| Formula | Symmetry | System | Theory | Remark | Result |
|---|---|---|---|---|---|
| W4B3 (110) surface | C2/m | 11.8 Å film | r2SCAN+SOC | - | γ_surf 3.70 J/m² |
| CuPt | Pmc21 | Pd-on-Pt substitution (next to 9 Cu and 3 Pt), 1 in 12 | r2SCAN+SOC | - | density of electronic states g(E) within roughly 0.4 eV on either side of the Fermi level 0.672 states/eV per atom |
| AlGa2YN4 | Pmm2 | - | DFT-LDA | - | calculated maximum gap around the Fermi energy 1.675 eV; calculated HOMO-LUMO energy gap ΔEHL 1.675 eV |
| GeSi5 | P-6m2 | Ga-on-Si substitution (site 2 of 5), 1 in 40 | GGA-PBEsol | doubtful: the moment doesn't fit the electron count, so bands are partly filled on this k-mesh | total magnetization of the cell 0.555 μ_B; maximum local spin moment 0.042 μ_B |